Computed values

| crystal | symmetry | system | functional | ZT_max (p-type, T = 900 K, κph scaled from 300 K) |
|---|---|---|---|---|
| Zn2CdMg2Te5 | I-4m2 | - | derived from AMSET without the carriers' screening of phonons (r2SCAN's bands fitted to HSE06's, with spin-orbit coupling), and from the phonons' Boltzmann equation (r2SCAN+rVV10) | 0.433 |
| ZnMg2As2 | P3m1 | - | derived from AMSET without the carriers' screening of phonons (r2SCAN's bands fitted to HSE06's, with spin-orbit coupling), and from the phonons' Boltzmann equation (r2SCAN+rVV10) | 0.76 |
| ZrMgN2 | I4_1/amd | - | derived from AMSET without the carriers' screening of phonons (r2SCAN's bands fitted to HSE06's, with spin-orbit coupling), and from the phonons' Boltzmann equation (r2SCAN) | 0.276 |
| wurtz-stannite MgCu2SiS4 | - | - | derived from AMSET without the carriers' screening of phonons (r2SCAN's bands fitted to HSE06's, with spin-orbit coupling), and from the phonons' Boltzmann equation (r2SCAN) | 0.423 |
| rutile GeO2 | P4_2/mnm | - | derived from AMSET without the carriers' screening of phonons (r2SCAN's bands fitted to HSE06's, with spin-orbit coupling), and from the phonons' Boltzmann equation (r2SCAN+rVV10) | 0.010 |
| chalcopyrite ZnSiAs2 | I-42d | - | derived from AMSET without the carriers' screening of phonons (r2SCAN's bands fitted to HSE06's, with spin-orbit coupling), and from the phonons' Boltzmann equation (r2SCAN) | 0.519 |
| Zn3Te2Se | Imm2 | temperature: 300 | derived from AMSET without the carriers' screening of phonons (r2SCAN's bands fitted to HSE06's, with spin-orbit coupling), and from the phonons' Boltzmann equation (r2SCAN+rVV10) | 0.358 |
| AlInAg2Se4 | I-4 | - | derived from AMSET without the carriers' screening of phonons (r2SCAN's bands fitted to HSE06's, with spin-orbit coupling), and from the phonons' Boltzmann equation (r2SCAN) | 1.727 |
| MgTeO4 | P2_1/c | temperature: 900, bands: hse06, carriers: holes, doping: 19 | derived from AMSET without the carriers' screening of phonons (r2SCAN's bands fitted to HSE06's, with spin-orbit coupling), and from the phonons' Boltzmann equation (r2SCAN+rVV10) | 0.0275 |
| Ga2TeS2 | I4_1md | - | derived from AMSET without the carriers' screening of phonons (r2SCAN's bands fitted to HSE06's, with spin-orbit coupling), and from the phonons' Boltzmann equation (r2SCAN+rVV10) | 0.223 |
| Sr4PdO6 | R-3c | - | derived from AMSET without the carriers' screening of phonons (r2SCAN's bands fitted to HSE06's, with spin-orbit coupling), and from the phonons' Boltzmann equation (r2SCAN) | 0.074 |
| BiSe2 | C2/m | - | derived from AMSET without the carriers' screening of phonons (r2SCAN's bands fitted to HSE06's, with spin-orbit coupling), and from the phonons' Boltzmann equation (r2SCAN+rVV10) | 1.569 |